Calculated properties

cubic Sc2O3 (Ia-3), vacancy of Sc, on the Sc site with 6 O neighbours at a mean 2.12 Å, net spin 0 μB at charge +1 and 1 μB at charge 0 / r2SCAN (remark: the spin is unsure; may be a broken-symmetry spin state; such values missed their lab check) / 1D effective phonon energy ħΩ, charge +1, +1/0 CCD: 35 meV / Franck–Condon shift dFC in charge state 0, from the geometry of charge state +1: 0.87 eV / Huang–Rhys S of the final charge state 0 after a vertical transition at the geometry of charge state +1: 16 / 1D effective phonon energy ħΩ, charge 0, +1/0 CCD: 47 meV / emission bandwidth at 0 K for electron capture by a center of charge +1: 0.54 eV
InGaZnO4 (P2/m), Sn on Ga's site next to a vacancy of Zn, with its cations ordered, net spin 1 μB at charge +2 and 0 μB at charge +1 / r2SCAN (remark: one charge is never the lowest (negative U); such values missed their lab check) / 1D effective phonon energy ħΩ, charge +2, +2/+1 CCD: 25 meV / Franck–Condon shift dFC in charge state +1, from the geometry of charge state +2: 1.33 eV / Huang–Rhys S of the final charge state +1 after a vertical transition at the geometry of charge state +2: 42 / 1D effective phonon energy ħΩ, charge +1, +2/+1 CCD: 28 meV